Calculated properties

Formula	Space group	Case	Theory	Remark	Result
GeSi4C7	P-6, No. 174	+2.25% [11-20]/[1-100] shear strain	PBE+D3(BJ)	-	energy difference ΔE with respect to the unstrained lattice 3.715 meV per atom; shear stress 4.098 GPa
NaLi3H4	Pmmm, No. 47	-1.5% biaxial strain parallel to (100)	SevenNet-0+D3(BJ) (machine-learned potential)	-	energy difference ΔE with respect to the unstrained lattice 1.478 meV per atom; average of the two in-plane principal stresses (tension taken as positive) -1.858 GPa
GeBi4Te7	P-3m1, No. 164	+0.5% biaxial strain parallel to (0001)	GFN1-xTB (tight binding)	-	energy difference ΔE with respect to the unstrained lattice 0.252 meV per atom; average of the two in-plane principal stresses (tension taken as positive) 0.244 GPa
SiO2	P6222	-3% uniaxial strain along [1-100]	Tersoff (force field)	-	energy difference ΔE with respect to the unstrained lattice 3.336 meV per atom; uniaxial stress (+ tensile, − compressive) -2.403 GPa
CsCl-type ScAl	-	(001) in-plane biaxial strain of +2.4%, no out-of-plane cell relaxation	PET-OMAD-S (machine-learned potential)	-	energy difference ΔE with respect to the unstrained lattice 9.969 meV per atom; average of the two in-plane principal stresses (tension taken as positive) 3.396 GPa
InHF2	P4/mmm, No. 123	(001) in-plane biaxial strain of +3%, no out-of-plane cell relaxation	PET-OMAD-S (machine-learned potential)	-	energy difference ΔE with respect to the unstrained lattice 21.25 meV per atom; average of the two in-plane principal stresses (tension taken as positive) 6.377 GPa
rutile magnesium fluoride	-	+1.5% biaxial strain parallel to (001)	PET-MAD-S 1.6 (machine-learned potential)	-	energy difference ΔE with respect to the unstrained lattice 2.970 meV per atom; average of the two in-plane principal stresses (tension taken as positive) 2.870 GPa
Pb2BiNbO6	Amm2, No. 38	(010) in-plane biaxial strain of -3%, no out-of-plane cell relaxation	RPBE	doubtful: it relaxed to a cell whose proportions differ from the given one's by over 8%	energy difference ΔE with respect to the unstrained lattice 10.49 meV per atom; average of the two in-plane principal stresses (tension taken as positive) -3.105 GPa
W3MoGeSi7	Cm	+2.4% biaxial strain in the (001) plane	r2SCAN meta-GGA	doubtful	energy difference ΔE with respect to the unstrained lattice 24.72 meV per atom
MgZnO2	I41/amd, No. 141	uniaxial [100] strain of +1%	DFT (PBEsol)	-	energy difference ΔE with respect to the unstrained lattice 0.518 meV per atom; uniaxial stress (+ tensile, − compressive) 1.864 GPa
Zr4SSe7	-	ultrathin sheet, biaxially strained in plane by -1.5%	PET-OMat-S (machine-learned potential)	-	energy difference ΔE with respect to the unstrained lattice 4.416 meV per atom; average in-plane stress σ2D (+ tensile, − compressive) -1.184 N/m
ZrTiSe4	P2/m, No. 10	+2.4% biaxial strain parallel to (100)	r2SCAN+D3(BJ)	-	energy difference ΔE with respect to the unstrained lattice 11.06 meV per atom; average of the two in-plane principal stresses (tension taken as positive) 3.135 GPa
Al3PAsSb	P3m1	-4.5% biaxial strain in the (0001) plane, other dimensions held	r2SCAN meta-GGA	-	energy difference ΔE with respect to the unstrained lattice 58.95 meV per atom; average of the two in-plane principal stresses (tension taken as positive) -9.549 GPa
BaSrSi4	P2/m, No. 10	(010) in-plane biaxial strain of +1.5%, no out-of-plane cell relaxation	PET-MAD-S 1.6 (machine-learned potential)	-	energy difference ΔE with respect to the unstrained lattice 3.859 meV per atom; average of the two in-plane principal stresses (tension taken as positive) 1.639 GPa
FeB-type YNi	Pnma	+2.25% biaxial strain in the (100) plane	SevenNet-0 (machine-learned potential)	-	energy difference ΔE with respect to the unstrained lattice 4.260 meV per atom; average of the two in-plane principal stresses (tension taken as positive) 1.489 GPa
MgLa2O4	I4/mmm, No. 139	-0.8% biaxial strain parallel to (001)	LAK	-	energy difference ΔE with respect to the unstrained lattice 1.689 meV per atom; average of the two in-plane principal stresses (tension taken as positive) -2.031 GPa
19H-silicon carbide	-	uniaxial [0001] strain of +4.5%	MACE-MPA-0 (machine-learned potential)	-	energy difference ΔE with respect to the unstrained lattice 32.61 meV per atom; uniaxial stress (+ tensile, − compressive) 21.22 GPa
CaTi4S8	R-3m, No. 166	uniaxial strain ∥ [11-20]: +2%, transverse dimensions constant	PET-OMat-S (machine-learned potential)	-	energy difference ΔE with respect to the unstrained lattice 3.049 meV per atom; uniaxial stress (+ tensile, − compressive) 2.194 GPa
ZrMoN2	P-3m1, No. 164	(0001) in-plane biaxial strain of +1.5%, no out-of-plane cell relaxation	DFT (PBEsol)	-	energy difference ΔE with respect to the unstrained lattice 8.939 meV per atom; average of the two in-plane principal stresses (tension taken as positive) 9.091 GPa
ScTi3C4	Cmmm, No. 65	+3% biaxial strain parallel to (010)	PET-MAD-S 1.6 (machine-learned potential)	-	energy difference ΔE with respect to the unstrained lattice 27.67 meV per atom; average of the two in-plane principal stresses (tension taken as positive) 12.78 GPa
AgInCuSn	Pm, No. 6	uniaxial [001] strain of -3%	PET-OMAD-S (machine-learned potential)	-	energy difference ΔE with respect to the unstrained lattice 1.399 meV per atom; uniaxial stress (+ tensile, − compressive) -0.704 GPa
CaMg4Y	P-6m2	-0.8% biaxial strain in the (0001) plane	PET-OMat-S (machine-learned potential)	-	energy difference ΔE with respect to the unstrained lattice 0.813 meV per atom; average of the two in-plane principal stresses (tension taken as positive) -0.617 GPa
3R-gallium selenide	-	(0001) in-plane biaxial strain of +3%, no out-of-plane cell relaxation	PBE+D3(BJ)	-	energy difference ΔE with respect to the unstrained lattice 14.24 meV per atom; average of the two in-plane principal stresses (tension taken as positive) 3.084 GPa
SnGeSi	C2/m	+1% biaxial strain in the (001) plane, other dimensions held	GFN1-xTB (tight binding)	-	energy difference ΔE with respect to the unstrained lattice 2.347 meV per atom; average of the two in-plane principal stresses (tension taken as positive) 1.483 GPa
InGa2AlSb4	R3m, No. 160	+3% biaxial strain parallel to (0001)	PET-MAD-S 1.6 (machine-learned potential)	-	energy difference ΔE with respect to the unstrained lattice 17.23 meV per atom; average of the two in-plane principal stresses (tension taken as positive) 2.886 GPa
MgSiO3	R32	+1.2% uniaxial strain along [1-100]	MACE-MPA-0+D3(BJ) (machine-learned potential)	-	energy difference ΔE with respect to the unstrained lattice 1.121 meV per atom; uniaxial stress (+ tensile, − compressive) 3.394 GPa
germanium dioxide (GeO2)	Pccn, No. 56	+4.5% biaxial strain parallel to (001)	DFT (PBEsol)	-	energy difference ΔE with respect to the unstrained lattice 24.87 meV per atom; average of the two in-plane principal stresses (tension taken as positive) 6.007 GPa
zinc metasilicate (ZnSiO3)	Ibam, No. 72	+1.5% biaxial strain parallel to (001)	DFT (PBEsol)	-	energy difference ΔE with respect to the unstrained lattice 2.542 meV per atom; average of the two in-plane principal stresses (tension taken as positive) 2.081 GPa
GeSi5N8	I-4, No. 82	+0.75% biaxial strain parallel to (100)	PET-MAD-S 1.6 (machine-learned potential)	-	energy difference ΔE with respect to the unstrained lattice 1.217 meV per atom; average of the two in-plane principal stresses (tension taken as positive) 2.680 GPa
Hg2SeTe	R3m	-2% uniaxial strain along [0001]	DFT (PBE)	-	energy difference ΔE with respect to the unstrained lattice 2.305 meV per atom; uniaxial stress (+ tensile, − compressive) -1.015 GPa
zinc blende gallium antimonide	-	uniaxial [001] strain of +1.6%	DFT (PBE)	-	energy difference ΔE with respect to the unstrained lattice 1.284 meV per atom; uniaxial stress (+ tensile, − compressive) 0.880 GPa
ScInN2	C2/m, No. 12	(001) in-plane biaxial strain of +2.25%, no out-of-plane cell relaxation	DFT-LDA	doubtful	energy difference ΔE with respect to the unstrained lattice 17.20 meV per atom